DFT results

With r2SCAN, we obtain for Ba2Pd5Ge4 (Fmmm) a ΔE$_{f}$ of -0.7 eV per atom.
With r2SCAN+U, we obtain for Co(PO4)(OH) (P-1) a ΔE$_{f}$ of -1.6 eV per atom.
Calculations on Mn$_{5}$Cr(PO$_{4}$)$_{6}$ (#1) with r2SCAN+U yield a ΔE$_{f}$ of -2.3 eV per atom.
With r2SCAN, we obtain for Y$_{6}$NiSe$_{5}$ (#12) a ΔE$_{f}$ of -1.8 eV per atom.